Task: estimate the HSE12s result for the (100) face of Ta4Ru [I4/m] (slab thickness = 3.6 Å).
Answer: computed electronic band gap 0.00 eV

Task: estimate the HSE12s result for the (110) face of TaMo8 [I4/mmm] (slab thickness = 13.3 Å).
Answer: computed electronic band gap 0.00 eV

Task: estimate the HSE06+D3(BJ) result for a two-dimensional crystal of Sc4C2F3 [P-3m1] (layer count 1).
Answer: computed electronic band gap 0.00 eV

Task: estimate the HSE06 result for RuPt [P-6m2].
Answer: computed electronic band gap 0.00 eV

Q: What does HSE06 give for Cd5STe2Se2 [Cm]?
A: The computed electronic band gap is 0.00 eV.

Q: What does HSE06 give for NbRhPt3 [Cmcm]?
A: The computed electronic band gap is 0.00 eV.

Q: What does HSE06 give for MgLa2SiO6 [I4/m]?
A: The computed electronic band gap is 4.94 eV.

Task: estimate the MS0 result for MgZnSe2 [Pmc2_1].
Answer: computed electronic band gap 2.50 eV

Q: What does r2SCAN+SOC give for the (100) face of TiPtSi2 [Pmn2_1] (slab thickness = 10.0 Å)?
A: The computed electronic band gap is 0.00 eV.

Q: What does WC give for Ti6Ga2Se [Fm-3m]?
A: The computed electronic band gap is 0.22 eV.

Task: estimate the WC result for the (010) face of Tl2Se5 [C2/m] (slab thickness = 12.3 Å).
Answer: computed electronic band gap 0.37 eV

Task: estimate the PBEsol result for the (100) surface of LaVNiP2 [I-4m2] (7.6 Å film).
Answer: computed electronic band gap 0.00 eV